Q: What does r2SCAN+U give for orthorhombic BaCoLa2O5 (space group Immm)?
A: The electrons per atom (filled shells, Ba 5p) is 5.9, the band centre from the valence band top (filled shells, Ba 5p) is -12.32 eV, the electrons per atom (filled shells, La 5d) is 1.2, the band centre from the valence band top (filled shells, La 5d) is -2.87 eV, the electrons per atom (filled shells, La 4f) is 0.2 and the band centre from the valence band top (filled shells, La 4f) is -1.98 eV.

Q: What does r²SCAN give for monoclinic Cu5Ga2Zn2 (space group C2/m)?
A: The electrons per atom (filled shells, Ga 4p) is 3.0 and the band centre from the Fermi level (filled shells, Ga 4p) is -3.84 eV.

Task: estimate the r²SCAN result for tetragonal AgIn2Ir2Mg5 (space group P4/mbm).
Answer: electrons per atom (filled shells, In 5p) 2.9 and band centre from the Fermi level (filled shells, In 5p) -3.06 eV

Task: estimate the r²SCAN result for tetragonal CaZn4 (space group I4/mmm).
Answer: electrons per atom (filled shells, Zn 3d) 10 and band centre from the Fermi level (filled shells, Zn 3d) -7.44 eV